{"formula": "monolayer GaS on Mo(100)", "xc": "r²SCAN+rVV10", "remark": "the sheet didn't stay whole", "unrelaxed work of separation [J/m²]": 3.90, "spacing [Å]": 1.77, "work function of the contact [eV]": 3.92, "change of vacuum level on adding the sheet [eV]": 0.946}
{"formula": "NiGe (101) contact to Zn3P2 (101)", "xc": "r²SCAN+rVV10 with HSE06 band edges", "remark": "this method failed a lab check: a barrier's change between two metals on one substrate", "electron barrier [eV]": 0.551, "hole barrier [eV]": 0.620}
{"formula": "IrGe (001) covered by BaAg5 (10-10)", "xc": "r²SCAN+rVV10", "work of separation [J/m²]": 2.12, "shortest distance across [Å]": 2.46, "contact potential [eV]": -1.95}
{"formula": "hexagonal YSi2 (10-11) covered by Pd7Se4 (100)", "xc": "r²SCAN+rVV10", "work of separation [J/m²]": 2.63, "shortest distance across [Å]": 2.31, "contact potential [eV]": 0.765}
{"formula": "Sb2Se3 (100) covered by Y3Ge5 (001)", "xc": "r²SCAN+rVV10", "remark": "this method failed a lab check: work of separation", "work of separation [J/m²]": 0.467}
{"formula": "Hf2Sn", "sg": "P63/mmc", "case": "partner: Cu(111)", "xc": "r2SCAN meta-GGA", "work of adhesion to Cu(111) by r2SCAN [J/m²]": 2.50, "wetting ratio with Cu(111) by r2SCAN": 0.798}
{"formula": "Bi2O2S (110) covered by hexagonal La (0001)", "xc": "r²SCAN+rVV10", "remark": "this method failed a lab check: work of separation", "work of separation [J/m²]": 2.76}
{"formula": "LiCl (100) covered by rhombohedral Al2O3 (11-23)", "xc": "r²SCAN+rVV10 with HSE06 band edges", "valence offset (film less substrate) [eV]": -0.0413, "conduction offset (film less substrate) [eV]": 0.261}